Computed values

| formula | case | theory | remark | result |
|---|---|---|---|---|
| gaseous TeMe(OtBu) | - | PBE0-D3(BJ) | - | dipole moment 1.49 D; HOMO energy -5.78 eV; calculated HOMO-LUMO gap 4.62 eV; zero-point energy 425.1 kJ/mol; standard entropy at 298 K 419 J/(mol K); harmonic wavenumber of the strongest infrared band 1210 cm-1 |
| reaction Ir(hfac)(CO)2* + O* → Ir(CO)2* + CF3C(O)2CHC(CF3)O* on Ir(211) | hfac: hexafluoroacetylacetonate | rev-vdW-DF2 | this method puts whole depositions too far uphill | reaction energy (each species adsorbed separately) 0.24 eV |